formula  symmetry  functional  ΔEf [eV atom⁻¹]
orthorhombic GdSc3O6  #73  r2SCAN  -3.78
orthorhombic ZrO(C2O4)  #62  r2SCAN+rVV10  -2.13
rhombohedral FeNi4SiTe2  #160  r2SCAN  -0.26
InWO4  C2/m  r2SCAN  -2.05